ωB97M-V//ωB97X-D3(BJ) predicts that gaseous InMe(OtBu)⁺ (cation of: (tert-butoxo)(methyl)indium) has a spin multiplicity of the ground state of 1.
rev-vdW-DF2 gives the bond scission of adsorbed RhI₃ that gives RhI₂* and I* on rhodium (111) (remark: this method missed its lab check) a forward activation barrier from the adsorbed reactant of 0.23 eV and a transition-state energy relative to the gas-phase reactant of -6.40 eV.
LDA on r2SCAN+rVV10 geometries gives the 180° domain wall on (10-10) in wurtzite Al0.917Yb0.083N (the zigzag inversion boundary IDB*, one random arrangement of 216 sites) (remark: not checked against measurements) a DW energy of 207 mJ/m² and a mean barrier for uniform one-step translation of the domain wall without kinks or nuclei of 503 mJ/m².
scalar-relativistic r2SCAN predicts that an isolated neutral Mn–Sb atom pair (spin treatment: unrestricted, state: lowest found) has an expectation value of S² at a separation of 1.3 Å of 12.01, an expectation value of S² at a separation of 1.4 Å of 12.01, an expectation value of S² at a separation of 1.5 Å of 12.01, an expectation value of S² at a separation of 1.6 Å of 12.01, an expectation value of S² at a separation of 1.8 Å of 6.36 and an expectation value of S² at a separation of 2 Å of 6.61.
r2SCAN+rVV10 predicts that a free-standing (112) slab of tetragonal (P42/nmc) HfO₂ with 8 cation layers (3 adsorbed H₂O per face per 36 Å² surface unit cell, indices based on a 3.6 × 3.6 × 5.2 Å unit cell) (remark: not checked against measurements; it may have no barrier to the lower form; only metastable) has a distance between cation planes 1 and 2, counting inward from the surface (average of top and bottom faces) of 1.661 Å, a distance between cation planes 2 and 3, counting inward from the surface (average of top and bottom faces) of 1.945 Å, a distance between cation planes 3 and 4, counting inward from the surface (average of top and bottom faces) of 1.772 Å and a distance between cation planes 4 and 5, counting inward from the surface (average of top and bottom faces) of 1.861 Å.
HSE06 predicts that the Fe–Al complex (Feᵢ–Al_Si) in diamond cubic elemental silicon in Fd-3m (charge 0, spin 3/2, about Cs symmetry, nucleus: Fe with 9 Si at 2.45 to 2.80 Å and 1 Al at 2.46 Å, part of the defect and with the most spin) (remark: transition-metal guests' couplings missed their lab check; the orbital term is left out, and may be large) has a ⁵⁷Fe hyperfine principal value of smallest magnitude of -10.3 MHz, a ⁵⁷Fe hyperfine principal value of intermediate magnitude of -16.5 MHz, a ⁵⁷Fe hyperfine A-tensor principal value (largest in magnitude) of -17.6 MHz and a core-polarization contribution to the ⁵⁷Fe isotropic hyperfine coupling constant of -30.0 MHz.
scalar-relativistic r2SCAN gives an isolated neutral Ru–Ag atom pair (lowest-energy state found, ratio of the interatomic potential to the unscreened nuclear repulsion) (remark: not checked against measurements) a screening function χ at an internuclear separation of 0.8 Å of 0.0152, a screening function χ at an internuclear separation of 0.9 Å of 0.0102, a screening function χ at an internuclear separation of 1 Å of 0.00698, a screening function χ at an internuclear separation of 1.1 Å of 0.00488, a screening function χ at an internuclear separation of 1.2 Å of 0.00343 and a screening function χ at an internuclear separation of 1.3 Å of 0.00240.
LAK on r2SCAN geometries predicts that a Zn atom (neighbours O at 1.82, 1.97 and 1.99 Å; nearest metal Zn at 2.78 Å; 2.02 Å from the defect) at an O vacancy (charge +1; the missing O was bonded to 1 Ga and 2 Zn; nearest metals Ga at 1.8 Å, Zn at 2.0 Å, Zn at 2.3 Å, Ga at 3.2 Å and Ga at 3.5 Å) in amorphous mixed oxide of indium, gallium and zinc in the atomic proportions 1:4:1 (remark: not checked against measurements; a learned potential made the glass; the isotropic part lacks core polarization; this form is never the stable one in HSE06) has a ⁶⁷Zn isotropic hyperfine parameter A_iso of 45.0 MHz, a zinc-67 principal hyperfine parameter A of smallest magnitude of 38.7 MHz, a ⁶⁷Zn hyperfine coupling A_yy (intermediate-magnitude principal value) of 44.0 MHz and a ⁶⁷Zn hyperfine principal value (largest in magnitude) of 52.4 MHz.